Calculated properties

We ran r2SCAN meta-GGA on Hf$_5$Si$_3$/GaAs (110) and found that its interface energy per unit area is 0.35 J m⁻².
We ran r2SCAN+rVV10 on MgF$_2$ (101)/BaMoO$_4$ (101) and found that its ideal work of separation (W$_{sep}$) is 0.61 J m⁻², its shortest interatomic distance across the interface is 2.13 angstrom and its interface dipole is 2.38 eV.
We ran r2SCAN meta-GGA on La dissolved in Co (hcp) at 500 K and found that its segregation free energy at grain boundaries (ΔF$_{seg}$) is -1.021 eV, its strongest segregation energy is -0.909 eV and its solute misfit volume is 15.707 Å3.
We ran r2SCAN+rVV10 with HSE06 band edges on Sn(100) on ThO2(110) (fluorite structure) and found that its Schottky barrier height for electrons is 2.62 eV.
When the SrSn$_{0.75}$Zr$_{0.25}$O$_3$/BaTiO$_3$ heterojunction, (001) orientation, at the in-plane lattice constant of BaTiO$_3$ is calculated with a dielectric-dependent hybrid+SOC (remark: this method failed a lab check: barrier for electrons), the E$_c$(BaTiO3) - E$_c$(SrSn0.75Zr0.25O3) is -1.397 eV.
When Y0.5Bi0.5Ga0.25Lu0.75O3/AgTa0.25Nb0.75O3 on Y0.5Bi0.5Ga0.25Lu0.75O3(001) is calculated with a dielectric-dependent hybrid+SOC, the E$_v$(Y$_{0.5}$Bi$_{0.5}$Ga$_{0.25}$Lu$_{0.75}$O$_3$) - E$_v$(AgTa$_{0.25}$Nb$_{0.75}$O$_3$) is 0.087 eV, the calculated bandgap of Y$_{0.5}$Bi$_{0.5}$Ga$_{0.25}$Lu$_{0.75}$O$_3$ is 4.069 eV and the calculated bandgap of AgTa$_{0.25}$Nb$_{0.75}$O$_3$ is 2.321 eV.
We ran r2SCAN+rVV10 on P-4m2 AlGaAs2(100) [zincblende (110)] on I-42d AgInS2(110) (remark: not checked against measurements) and found that its E$_v$(AlGaAs$_2$) - E$_v$(AgInS$_2$) is 0.56 eV and its E$_c$(AlGaAs$_2$) - E$_c$(AgInS$_2$) is 1.14 eV.
We ran r2SCAN meta-GGA on HfSn on amorphous Al2O3 (remark: a learned potential made the glass; this method failed a lab check: effective work function on HfO₂) and found that its metal gate effective work function is 3.952 eV.
When P-1 HfZrO4(001) [baddeleyite (001)] on Pca21 ZrO2(100) is calculated with r2SCAN+rVV10 with HSE06 band edges, the E$_v$(HfZrO$_4$) - E$_v$(ZrO$_2$) is 0.24 eV and the E$_c$(HfZrO$_4$) - E$_c$(ZrO$_2$) is 0.10 eV.
We ran r2SCAN with HSE06 band edges on Hf$_2$Cu/Ge (110) (remark: this method failed its lab check) and found that its Schottky barrier height for electrons is 0.39 eV and its Schottky barrier height for holes is 0.26 eV.
When Ba$_3$SnO (100)/RuS$_2$ (100) is calculated with r2SCAN+rVV10 (remark: this method failed a lab check: work of separation), the ideal work of separation (W$_{sep}$) is 1.53 J m⁻².
We ran r2SCAN+rVV10 on Pbam PbZrO3(001), distorted by relaxation, on Fm-3m Rh(100) (remark: this method missed its lab check) and found that its electronic contribution to the film's out-of-plane dielectric constant is 5.73.
We ran r2SCAN+rVV10 with HSE06 band edges on AuBr (001) covered by NiSb (10$\bar{1}$1) (remark: this method failed a lab check: a barrier's change between two metals on one substrate) and found that its Schottky barrier height for electrons is 1.33 eV and its Schottky barrier height for holes is 1.17 eV.
When a Cu$_2$WS$_4$/MoSi$_2$N$_4$ heterobilayer is calculated with r2SCAN+rVV10, the areal binding energy is 15.54 meV/Å², the interlayer distance is 3.225 angstrom and the interface dipole is 0.08 eV.
We ran r2SCAN+rVV10 with HSE06 band edges on Pa-3 CuS2(100) on Cmc21 SrBi2Ta2O9(100) (remark: this method failed a lab check: a barrier's change between two metals on one substrate) and found that its Schottky barrier height for electrons is 1.00 eV and its Schottky barrier height for holes is 2.73 eV.
We ran r2SCAN+rVV10 with HSE06 band edges on a MoO$_3$/MoSe$_2$ heterobilayer (remark: unreliable, as it has next to no gap) and found that its E$_c$(MoO$_3$) - E$_c$(MoSe$_2$) is -1.546 eV.
When HfSe2 on Mo0.5W0.5Te2 is calculated with r2SCAN+rVV10 with HSE06 band edges, the E$_c$(HfSe$_2$) - E$_c$(Mo$_{0.5}$W$_{0.5}$Te$_2$) is -1.030 eV.
We ran r2SCAN+rVV10 with HSE06 band edges on a NaAlF$_4$ (010)/Ca$_3$Ti$_2$O$_7$ (100) junction and found that its E$_v$(NaAlF$_4$) - E$_v$(Ca$_3$Ti$_2$O$_7$) is -4.56 eV and its E$_c$(NaAlF$_4$) - E$_c$(Ca$_3$Ti$_2$O$_7$) is 0.70 eV.
When CsCl (110) covered by YGa$_2$ (11$\bar{2}$0) is calculated with r2SCAN+rVV10 with HSE06 band edges (remark: this method failed a lab check: a barrier's change between two metals on one substrate), the Schottky barrier height for electrons is 2.19 eV and the Schottky barrier height for holes is 4.40 eV.
We ran r2SCAN with HSE06 band edges on Mo/diamond (110) (remark: this method failed its lab check) and found that its Schottky barrier height for electrons is 4.27 eV and its Schottky barrier height for holes is 1.03 eV.
When F-43m AlP(110) on Cmcm La3TaO7(001) is calculated with r2SCAN+rVV10 with HSE06 band edges, the E$_v$(AlP) - E$_v$(La$_3$TaO$_7$) is 2.59 eV and the E$_c$(AlP) - E$_c$(La$_3$TaO$_7$) is -0.08 eV.
When ZrSi$_2$ (010)/HoAuSn (110) is calculated with r2SCAN+rVV10, the shortest interatomic distance across the interface is 2.46 angstrom and the interface dipole is 1.49 eV.
When crystalline Zr$_3$HfC$_4$ deposited on ZrO$_2$, with 4.5 O/nm² at the interface is calculated with r2SCAN meta-GGA (remark: a learned potential made the glass; this method failed its lab check), the metal gate effective work function is 3.541 eV.
We ran r2SCAN+rVV10 with HSE06 band edges on P-3m1 Ge2Sb2Te5(0001) on I-42m Zr3GeO8(001) and found that its E$_v$(Ge$_2$Sb$_2$Te$_5$) - E$_v$(Zr$_3$GeO$_8$) is 3.89 eV and its E$_c$(Ge$_2$Sb$_2$Te$_5$) - E$_c$(Zr$_3$GeO$_8$) is -1.49 eV.